DFT results

Crystal  Case  Functional  Remark  Result
conversion of adsorbed CH₃C(C)C(C)CH₃ and adsorbed oxygen into adsorbed CH₃C(C)C(C)CH₂ and adsorbed OH on Ru(0001)  -  harmonic transition-state theory on optB88-vdW//rev-vdW-DF2  the same calculation in rev-vdW-DF2 missed its lab check on barriers  log10 of the forward rate constant in s⁻¹ (200 °C, per site at unit coverages) -2.2; log10 of the forward rate constant in s⁻¹ (300 °C, per site at unit coverages) 0.5; log10 of the forward rate constant in s⁻¹ (400 °C, per site at unit coverages) 2.3; log10 of the backward rate constant in s⁻¹ (300 °C, per site at unit coverages) 6.4
one silver atom on free-standing monolayer 1H-MoS₂ with a vacancy of one molybdenum and three of its sulfur neighbours (cut from the upper face)  in its adsorbed configuration, reached from the upper face  r²SCAN+rVV10  -  Bader charge of Ag 0.24 e; Hirshfeld moment of Ag 0.02 μB; net spin moment 1 μB; shortest Ag-S distance 2.51 Å; shortest Ag-Mo distance 2.74 Å